Cr2CoNi (space group Pmmm, #47) was studied in r²SCAN, where its states at the Fermi level equals 1.00 per eV per atom.
CaAgSn (space group P-6m2, #187) was studied in r²SCAN, where its mean Bader charge (Ca) equals 1.39 e, its mean Bader charge (Ag) equals -0.66 e and its mean Bader charge (Sn) equals -0.72 e.
LaMg3Pt2 (space group Immm, #71) was studied in r²SCAN, where its reflectance (450 nm) equals 48 %, its reflectance (550 nm) equals 57 %, its reflectance (633 nm) equals 62 % and its reflectance (650 nm) equals 64 %.
Within r²SCAN, CaGeF6 (space group P312, #149) is found to have a quadrupole coupling size (Ge) of 3.23 MHz, a highest NQR line (Ge) of 0.538 MHz, a field gradient Vzz (F) of 14.0 ×10²¹ V/m² and a field gradient's asymmetry (F) of 0.10.